Computed values

Within r2SCAN+rVV10, ordered GeSe0.875S0.125 [P-1] is found to have an elastic constant (C45) of 0.2 GPa, an elastic constant (C46) of 0.1 GPa and an elastic constant (C56) of 0.1 GPa. C9H15ClN2O3 [P21] was studied in r2SCAN+rVV10, where its bulk over shear modulus equals 3.46, its longitudinal sound speed equals 3.96 km/s, its transverse sound speed equals 1.81 km/s, its mean sound speed equals 2.04 km/s, its Debye temperature equals 289 K and its minimum lattice thermal conductivity equals 0.95 W/(m K). Ir3W [Pmmn] was studied in DFT (r2SCAN), where its unscreened plasma energy of free electrons equals 4.40 eV, its least unscreened plasma energy over polarisations equals 4.21 eV, its sunlight absorbed by an opaque piece equals 39 %, its daylight through a 10 nm film equals 10 %, its width of hyperbolic range equals 0.00 eV and its mean interband ε2 from 800 to 2500 nm equals 38. Within DFT (r2SCAN), Ba3IrO9Tb2 [P-3m1] is found to have an electron mass (in the ab plane) of 1.6 m_e.